1. Ta3N2 in P63/mmc: r2SCAN meta-GGA average volume per atom 12.2 A^3/atom
2. monoclinic TlGaSe2: r²SCAN+rVV10 shear modulus 8 GPa, Young's modulus (Y) 22 GPa
3. CuCo3O4 in P21/m: r²SCAN+U calculated E_g (direct) 1.21 eV
4. BeB2C2 in Pnnm: r2SCAN meta-GGA average volume per atom 6.2 A^3/atom